Simulation summary

According to DFT-HSE06, hexagonal Co3N (cobalt nitride) [P6_322] (under biaxial strain of -1.5% in the (11-20) plane, other dimensions fixed) has a density of states within about 0.2 eV of the Fermi energy of 0.094 states/eV per atom, a spin polarization ratio near the Fermi energy of 31.18 % and a largest on-site spin moment of 1.456 μ_B.
At the PET-OMat-S (machine-learned potential) level, Fe4Co4PtNi [Amm2] shows a mean atomic volume of 11.7 Å³/atom.
According to SevenNet-0 (machine-learned potential), monoclinic Hf4InGa intermetallic [C2/m] (remark: doubtful: it relaxed to a cell whose proportions differ from the given one's by over 8%) has a mean atomic volume of 20.9 Å³/atom.
At the BEEF-vdW level, rhombohedral Hg7Se6Te [R3m] shows an E_f of -0.07 eV per atom.